Simulation summary

Formula	Symmetry	Method	Remark	Magnetic moment per atom [μB per atom]
Li3Sr5Ag2Te5F5	P2/c	HSE	-	0.0
MgBi₂Ca₄Sr₂SiO₆	Cmcm, orthorhombic	r²SCAN	-	0.0
ZnThAsN	P4/nmm, tetragonal	r²SCAN	-	0.0
Mn2Ga3	P4/m	r²SCAN	-	0.0
Mn₇MoAs₄	P4mm, tetragonal	r²SCAN	-	0.0
CaCo7F16	I422	r2SCAN+U	-	0.1
Ga₃Y₁₅TeS₁₁	P1, triclinic	r²SCAN	-	0.0
Au₃Ni	P4/mmm, tetragonal	r²SCAN	-	0.0
AlInP₂	Pmc2₁, orthorhombic	r2SCAN+rVV10	-	0.0
AcLu₂S₄	Cmcm, orthorhombic	r²SCAN	-	0.0
Ba₄Mn₄MoO₂₈P₇	P1, triclinic	r2SCAN+U	the magnetic order is undecided	0.2
GdMg11AlSi11O36	Pm	r²SCAN	the magnetic order is undecided	0.1